{"formula": "ScZr2Al", "sg": "I-4m2, no. 119", "xc": "PBEsol", "volume [Å³ per atom]": 20.4}